orthorhombic MgZnO$_{2}$ (space group Pmc2$_{1}$, No. 26) was studied in PBEsol, where its computed band gap equals 2.02 eV. As measured, Mg0.5Zn0.5O (alloy) has a band gap of 4.5 eV (film).
Hf4ZrC2N3 (space group Imm2) (-1.5% biaxial strain in the (001) plane) was studied in PET-OMat-S (machine-learned potential), where its energy relative to the unstrained cell equals 8.820 meV/atom and its mean in-plane stress, positive in tension equals -7.970 GPa.
AgCrS2 (space group R3m) was studied in HSEsol, where its magnetic moment equals 0.75 μB/atom.
Within LDA, chalcopyrite CuBS$_{2}$ (biaxially strained by +2.4% in the (001) plane) is found to have an electron effective mass of 0.43 m_e.